Compound  Symmetry  Case  expt.  Theory  Remark  Static dielectric constant
HfO2  Pca2_1  -  HfO2 (orthorhombic ferroelectric, Pca21): static permittivity 30 (approximate value, polycrystalline film)  PBEsol  -  21
MgZn3O4  P3m1  -  -  PBEsol  doubtful  9
K2Ca2AsP  P4mm  -  -  PBE  -  16
KNaLi2Se2  P4mm  +1% isotropic strain within the (001) plane  -  PBE  doubtful  12